First-principles data

vdW-DF2 predicts that CuAu2SbSe4 [I-42m, tetragonal] has a volume per atom of 29.5 Å³/atom.

rVV10 predicts that HfS2Br2 [P-1, triclinic] has a bulk modulus of 25 GPa.

HSE predicts that Ni7Al [I4/mmm] (-0.75% biaxial strain in the (100) plane) has a net magnetization of 0.62 μ_B/atom.

revPBE0 gives CaMg2Sb2 [P-3m1] (+1% uniaxial strain along [11-20]) a calculated electronic band gap of 1.91 eV.

DFT-LDA gives Cd2Pt [Fm-3m, cubic] a lowest optical phonon frequency at Γ (imaginary shown as negative) of 142.8 cm-1.

SevenNet-0 (machine-learned potential) predicts that Ga2Al3O8 [C2/m] (remark: without LO-TO splitting) has a top zone-centre optical mode of 713 cm-1.

HSE predicts that SnGdO [C2/m, monoclinic] has a net magnetization of 0.00 μ_B/atom.

r²SCAN+rVV10 gives Sn2Ge3SeTe4 [R3m, rhombohedral] (-1.6% (11-20) biaxial strain) a lowest optical phonon frequency at Γ (imaginary shown as negative) of 33.64 cm-1.